Calculated properties

Calculations on the reaction [C5H7O2]* + HfCp2Me2 → Me* + [C5H7O2]Hf(C5H5)2Me (HfCp2Me2 = bis(cyclopentadienyl)dimethylhafnium) at a full inhibitor layer of acetylacetone (enol) (bound by Hacac + NH2* → C5H7O2* + NH3; 3.4 per nm²), less one molecule per cell, on amorphous Si3N4 with 4.3×10¹⁴ cm⁻² NH2 and 4.3×10¹⁴ cm⁻² NH (A = 1.16 nm², P = 10 Pa) with transition-state theory on r²SCAN+rVV10 (remark: not checked against measurements; from a constrained structure, not a true saddle; its edge-sharing tetrahedra may be unusually reactive; one patch of a glass that a learned potential made; the final products' energy is unknown; the slab has a lower form; with estimated vibrations) yield a log10 of the net rate per site in s⁻¹ at 150 °C, ignoring competing reactions of -47.3, a log10 of the net rate per site in s⁻¹ at 250 °C, ignoring competing reactions of -38.9 and a log10 of the net rate per site in s⁻¹ at 350 °C, ignoring competing reactions of -33.1.

With r²SCAN-D4//ωB97X-D3(BJ), we obtain for the gas-phase dissociative ionization e⁻ + PEt2 → PEt⁺ + C2H5 + 2 e⁻ (remark: not checked against measurements) a thermochemical reaction threshold ΔE(0 K) of 10.67 eV.

With optB88-vdW//rev-vdW-DF2, we obtain for C2H5* → CH3CH* + H* on Cu(111) (remark: the same calculation in rev-vdW-DF2 missed its lab check) a transition-state energy relative to the adsorbed reactant of 1.21 eV.

With TASK, we obtain for near-interfacial V_O in an amorphous Al2O3/InGa3Zn2O8 bilayer, both layers amorphous (distance to interface 1 = 1.2 Å, in a-Al2O3, nearest neighbors 2 × Al, 1 × Ga) (remark: one site in one model; a nearby site is lower; a lower state of another sort isn't counted; includes a wider rearrangement of the stack; not converged with the cell's size; a lower structure may be missing; the same calculation in HSE06 missed its lab check) an effective correlation energy U_eff at charge state +1 of -0.74 eV.

Calculations on the aqueous conversion of [VF3(OH)(H2O)2] (distorted octahedral, doublet) to [VF3(OH)(H2O)] (trigonal bipyramidal, doublet) (balanced by liquid water) with r²SCAN-D4/SMD//B3LYP-D4 with no outer waters (remark: not checked against measurements) yield a ΔG⦵ at 25 °C of 16.1 kJ/mol.

With RPBE, we obtain for the coincidence interface of Cu(111) with Ru(0001) (near-coincidence match 13:12, rotated through 16.1°, Ru layer strained in plane by -2.7% and -2.7%) (remark: not checked against measurements; an idealized interface) a W_sep for cleavage within the Cu, interfacial Cu layer left on the interface of 2.30 J/m^2.

With r²SCAN + T-matrix and Boltzmann transport, we obtain for a strontium substitutional (Sr_C) in cubic carbon (Fd-3m) (q = -1, 1 unpaired spin, without phonon-carrier scattering) (remark: this method missed its lab check on dopants that give free carriers; leaves out scattering by the defect's spin or reorientation; its structure depends on the supercell's size) a lattice heat conductivity for 1 × 10¹⁷ defects per cubic centimetre at 300 K of 2310 W/m·K, a κ_ph (T = 300 K, n_def = 1 × 10¹⁸ cm⁻³) of 2110 W/m·K, a κ_L at 300 K with 1 × 10¹⁹ defects/cm³ of 1310 W/m·K and a 300 K lattice thermal conductivity at a defect density of 1E20 cm-3 of 364 W/m·K.

With ωB97M(2)//PBE0-D3(BJ), we obtain for the gas-phase reaction PbI3 → PbI2 + I a bond-breaking enthalpy at 298 K of 52.0 kJ/mol.

With LAK + Landauer transport, we obtain for the fcc Ir(111) junction with an O areal density of 3.5 × 10¹⁸ m⁻² between the two Ir leads (stack given from the bottom upwards, close-packed rows parallel, two leads in alignment) (remark: the same calculation in r2SCAN missed its lab check on sharp joins of pure metals; an idealized interface) a specific resistance of 0.287 fΩ m², a mean reflection coefficient for electrons of 34.8 % and a Landauer conductance per unit area of 1.213 ×10¹⁵ S/m².

With harmonic transition-state theory on r²SCAN+rVV10//rev-vdW-DF2, we obtain for loss of the CH3NC(CH3)NCH2 ligand from adsorbed Rh(CH3NC(CH3)NCH2)(CO)2, giving Rh(CO)2* + CH3NC(CH3)NCH2*, on Rh(111) (remark: the same calculation in rev-vdW-DF2 missed its lab check on barriers; a bond is so stretched that an adsorbate may be little more than its pieces; a ligand is bound by another atom than usual; the slab's lower magnetic state isn't used) a log10 k_f(200 °C) in s⁻¹ of 8.8, a log10 k_f(300 °C) in s⁻¹ of 9.9 and a log10 k_f(400 °C) in s⁻¹ of 10.6.

With r²SCAN ΔSCF on r²SCAN+rVV10 geometries, we obtain for a C atom (in C3H9Si; bonded to 3 H and Si, and to W of the surface; one of 2 alike) of reacted SiMe3Cl (split into C3H9Si (on W) and Cl (on W)) on bare W(110) (coverage 0.88 per nm²) (remark: not checked against measurements; other products may be lower) a ΔBE(C 1s) vs. C bonded to 3 H and Si in Me3SiCl(g) after adding Φ of the adsorbate-free surface of -1.36 eV, an initial-state part of the C 1s shift (relative to C bonded to 3 H and Si in gaseous SiMe3Cl, after adding the adsorbate-free surface's work function) of 1.51 eV and a final-state (screening) part of the C 1s shift (relative to C bonded to 3 H and Si in gaseous SiMe3Cl, after adding the adsorbate-free surface's work function) of -2.87 eV.

With scalar-relativistic r²SCAN, we obtain for a free pair of neutral carbon and oxygen atoms (energies in the center-of-mass system, collision at zero impact parameter, lowest state found) (remark: not checked against measurements) a r_min(E = 1000 eV) of 0.2164 Å and a r_min(E = 3000 eV) of 0.1174 Å.